Simulation summary

According to rev-vdW-DF2//r²SCAN+rVV10, (2,4-dimethylpentadienyl)(ethylcyclopentadienyl)ruthenium adsorbed on a full inhibitor layer of bis(dimethylamino)dimethylsilane (bound by SiMe2(NMe2)2 + H* → SiC4H12N* + C2H7N; 2.1 per nm²) on OH-terminated amorphous SiO₂ (4.1 OH nm⁻²) (1.45 nm² of surface per supercell) (remark: not checked against measurements; one patch of a glass that a learned potential made; the slab has a lower form) has a non-dissociative adsorption energy (negative if bound) of -0.77 eV.